First-principles data

With PBEsol ΔSCF on r²SCAN+rVV10 geometries, we obtain for a surface Rh atom (bonded to 9 Rh, and to Ta of the adsorbate; 0.1 Å above the adsorbate-free surface's top heavy atom) beside the adsorbed product of the step TaCl5 → TaCl4* + Cl* on pristine rhodium (111) substrate (coverage 1.01 per nm²) (remark: its lab check passed, but had no case like this; the product may have lower forms) a Rh 3d5/2 core-level binding energy relative to E$_{F}$ (calibrated against one experimental peak) of 307.28 eV and a Rh 3d5/2 binding energy shift relative to the substrate peak of 0.06 eV.